Simulation summary

Task: estimate the r²SCAN, against HSE06's band edges result for a N interstitial in ordered Ge0.25Si0.75O2 (P3221).
Answer: defect donor level below the conduction band edge 4.82 eV, defect acceptor level above the valence band edge 4.30 eV and trap depth of the deepest defect level, relative to the nearest band edge 2.67 eV

Task: estimate the r²SCAN result for ZrCu4Si2 (P42/mnm).
Answer: bulk elastic modulus 158 GPa

Q: What does r²SCAN+rVV10 give for a (010)-oriented surface of TiTe5 (Cmcm)?
A: The electron work function is 4.52 eV.

Task: estimate the HSE06 result for Y2AuS (Cmcm).
Answer: computed band-gap energy 0.00 eV

Q: What does r²SCAN give for a (10-11)-oriented surface of Sr2Pd12Ga7 (P-6)?
A: The surface energy γ is 1.26 J/m^2.

Q: What does RPBE give for a (001)-oriented surface of V3Te2 (I4/mmm)?
A: The RPBE adsorption energy of H is 0.08 eV.

Q: What does r²SCAN give for AgGaSnSe4 (I-4)?
A: The formation enthalpy is -0.49 eV atom⁻¹.

Task: estimate the r²SCAN result for a (11-1)-oriented surface of Ca3MgSi2O8 (P21/c).
Answer: surface energy γ 1.25 J/m^2